{"formula": "low-density a-InGaZnO4 model with ρ = 5.53 g·cm⁻³", "case": "O atom (bonded to 1 In, 2 Ga and 1 Zn; to 1 In and 2 Ga without the defect; 3.12 Å from the defect) at interstitial H (charge +1; as a hydroxyl; nearest metals Zn at 2.6 Å, In at 2.7 Å, In at 2.8 Å, Ga at 3.2 Å and Ga at 3.2 Å)", "xc": "HSE06 on r2SCAN geometries", "remark": "such values missed their lab check; a learned potential made the glass; includes a lasting rearrangement of the glass", "quadrupole coupling C_Q of ¹⁷O [MHz]": 4.71}